Simulation summary

Task: estimate the PBE result for ScB3O6 (C2, #5).
Answer: mean distance from the Sc site to its 6 nearest neighbours 2.179 Å

Q: What does PBE give for ScGaSnO5 (P2/m, #10)?
A: The mean distance from the Sc site to its 6 nearest neighbours is 2.134 Å.

Q: What does PBE give for Ge2Sc2STe4 (Cm, #8)?
A: The mean distance from the Sc site to its 6 nearest neighbours is 2.901 Å.

Task: estimate the PBE result for Sc2GeSiO7 (Cm, #8).
Answer: mean distance from the Sc site to its 6 nearest neighbours 2.143 Å

Task: estimate the PBE+D3(BJ) result for ScSb3Se2Te4 (Pm, #6).
Answer: mean distance from the Sc site to its 6 nearest neighbours 2.843 Å

Task: estimate the PBE+D3(BJ) result for CuScI3Br (Cm, #8).
Answer: mean distance from the Sc site to its 6 nearest neighbours 2.814 Å

Task: estimate the r2SCAN result for Cu2InScO4 (P2/m, #10).
Answer: mean distance from the Sc site to its 6 nearest neighbours 2.135 Å

Task: estimate the PBEsol result for Sb2ScAlO6 (C2/m, #12).
Answer: mean distance from the Sc site to its 6 nearest neighbours 2.032 Å